Calculated properties

When Cs$_{2}$F$_{6}$MgMn (P4/mmm) is calculated with HSE06, the theoretical band gap is 5.68 eV. When Al$_{5}$NbNi$_{4}$ (P4/mmm) is calculated with HSE06, the theoretical band gap is 0.00 eV. When the (100) surface of Nb2RuSi2 (P4/mbm) (9.1 Å film) is calculated with HSE06, the theoretical band gap is 0.00 eV. We ran HSE06 on the (11$\bar{2}$0) surface plane of Au$_{2}$SbSn (R$\bar{3}$m) (4.1 Å film) and found that its theoretical band gap is 0.00 eV. When ordered Hf$_{0.5}$Ti$_{0.5}$NiSi$_{0.5}$Ge$_{0.5}$ (Cm) is calculated with HSE06, the theoretical band gap is 0.86 eV. We ran HLE17 on ZrAuIn (F-43m) and found that its theoretical band gap is 0.17 eV. When the (010) surface plane of HKSn (P2$_{1}$/m) (6.9 Å film) is calculated with sX-LDA, the theoretical band gap is 1.29 eV. When C$_{3}$N$_{6}$Y$_{2}$ (C2/m) is calculated with BLYP, the theoretical band gap is 2.36 eV.